Simulation summary

| Compound | Symmetry | Case | Method | Remark | Result |
|---|---|---|---|---|---|
| BaSrCu2Se2F2 | P4mm | Mg on Cu's site, in the growth that favours it most | r2SCAN with HSE06 band edges | further charges may be stable | midgap formation energy 2.07 eV |
| Gd2S3-type Y₂O₃ | Pnma, no. 62 | C substituting for O, 4c site at fractional coordinates (0.13, 0.25, 0.78), growth optimized for forming this defect | r2SCAN with HSE06 band edges | further charges may be stable | E_form at the VBM (q = +4) -6.64 eV; E_form at the VBM (q = +3) -4.30 eV; E_form at the VBM (q = +2) -2.05 eV; E_form at the VBM (q = +1) 0.18 eV; E_form at the VBM (q = 0) 3.00 eV; E_form at the VBM (q = -1) 6.15 eV |
| Lu2Ti0.2Sn1.8O7 | Fd-3m | random alloy | hybrid DFT (HSE06) | - | theoretical band gap including spin-orbit coupling 4.62 eV; theoretical bowing parameter b of the energy gap -2.36 eV |
| CsMgH₃ | R3̄m, no. 166 | Li substituting for Mg, 6c (0, 0, 0.38) | r2SCAN with HSE06 band edges | - | E(+/−) - E_VBM 2.02 eV; E_CBM - E(+/−) 1.65 eV |
| monoclinic HfO₂ | P2₁/c, no. 14 | pair made of Ba substituting for Hf and Zr substituting for Hf | DFT (r2SCAN) | - | metastable E(−/2−) - E_VBM 0.88 eV |
| wurtzite-stannite Cu₂HgSiSe₄ | - | P substituting for Si | r2SCAN with HSE06 band edges | - | number of unpaired electrons (q = +1) 0.00; number of unpaired electrons (q = 0) 1 |
| ZrNi₂Si₂ (101) | I4/mmm, no. 139 | outermost layer a half-occupied layer of Zr, subsurface Ni | DFT (r2SCAN) | - | surface energy σ 2.4 J/m^2 |
| LaTiSbO₆ (112̄0) | P312, no. 149 | outermost layer 2 O, subsurface O, from the bulk band edges | hybrid DFT (HSE06) | - | E_vac − E_CBM 3.6 eV |
| beta-Ga₂O₃ | - | pair made of F substituting for O and an O vacancy | hybrid DFT (HSE06) | - | metastable E(3+/2+) - E_VBM 2.87 eV; metastable E_CBM - E(3+/2+) 1.31 eV; metastable E(2+/+) - E_VBM 1.61 eV; metastable E_CBM - E(2+/+) 2.58 eV |
| Sr₂TaN₃ | C2/c, no. 15 | La substituting for Sr, 8f site at (0.23, 0.12, 0.42), most favorable growth conditions for the defect | r2SCAN with HSE06 band edges | - | E_form at the VBM (q = +1) -2.35 eV |
| double perovskite La₂ZnRhO₆ | - | neutral La vacancy, La-rich chemical potentials | DFT (r2SCAN) | - | energy of formation 10.7 eV |
| alpha-Na₃AlH₆ (010) | - | outermost layer H, subsurface H | DFT (r2SCAN) | - | E_SS − E_V (filled surface states) 0.32 eV; unoccupied surface-state depth (E_c − E_ss) 0.29 eV; half the trace of the surface stress tensor (tensile positive) -0.1 N/m |
| Ba₀.₅₁₄Pb₀.₄₈₆Se | Fm3̄m, no. 225 | random-alloy phase | r2SCAN+rVV10 | - | average first-neighbour Pb–Se interatomic distance 3.15 angstrom; average first-neighbour Ba–Se interatomic distance 3.25 angstrom |
| CuAu-ordered GaAlN2 | P-4m2 | (112) surface, ending in GaAlN2 over GaAlN2, from the bulk band edges | DFT (r2SCAN) | - | ionization potential (IP) 6.2 eV |
| Ca₆SnO₈ | Fm3̄m, no. 225 | N substituting for O, Wyckoff position 24e at (0.22, 0, 0) | r2SCAN with HSE06 band edges | - | zero-phonon line for hole capture in charge state -1 2.56 eV; Franck-Condon shift d_FC for capture of a hole by a center of charge -1 0.97 eV; ⟨ħω⟩ (h⁺ capture, initial q = -1) 54 meV; lower-bound Huang-Rhys factor for capture of a hole by the defect with charge -1 17.9; classical activation barrier to radiationless hole capture at a centre of charge -1 0.65 eV; luminescence band maximum for radiative capture of a hole by the defect with charge -1 1.59 eV |
| W0.75V0.25 | Im-3m | random alloy | DFT (r2SCAN) | - | formation energy from the elements -0.1 eV atom⁻¹ |